We ran the learned potential PET-MAD (on structures that it relaxed and DFT didn't) on LiNiCoO4 (lithium nickel cobalt oxide) (Imma) (ion: Li, by: vacancy) and found that its migration barrier for Li by vacancies, by a learned potential is 0.21 eV and its migration barrier for Li by vacancies in all three directions, by a learned potential is 0.51 eV.